First-principles data

compound; space group; experimental value; method; ΔE_f [eV per atom]
RhMg₂Ge₂; C2/m; -; r²SCAN; -0.43
W₂N; I4₁/amd; W2N (face-centred cubic, Fm-3m): formation enthalpy -17.2 kcal/mol; r2SCAN+rVV10; -0.16
Ba₃YMg₈P₈O₃₂; P-3; -; r2SCAN0; -2.98
Y2V2O7; Fd-3m; -; r²SCAN; -3.25
MoHf₃C₄; R-3m; -; r²SCAN; -0.80
HfZr4N6; Cmcm; -; r²SCAN; -1.84
LiHfSe2; P-3m1; -; r²SCAN; -1.47
Zn₃AuSr₄; Pmm2; -; r²SCAN; -0.36